Calculated properties

Ag₂S (disilver sulfide) [P4₃2₁2], element: Ag, temperature: 600, vacancies: 0 by PET-MAD corrected by r2SCAN, by classical dynamics -> log tracer diffusion coefficient of Ag (or its upper limit) at 600 K in the perfect crystal -4.74 log₁₀ of cm²/s, activation energy of Ag's diffusion in the perfect crystal, in dynamics under a potential corrected by DFT 0.13 eV
AgSbO₃ (silver metaantimonate) [Fd-3m], element: Ag, temperature: 600, vacancies: 0 by PET-MAD corrected by r2SCAN, by classical dynamics (remark: an upper limit) -> log tracer diffusion coefficient of Ag (or its upper limit) at 600 K in the perfect crystal -8.00 log₁₀ of cm²/s, log10 of Ag's ionic conductivity (or its upper limit) at 600 K in the perfect crystal, in dynamics under a potential corrected by DFT -3.35 S/cm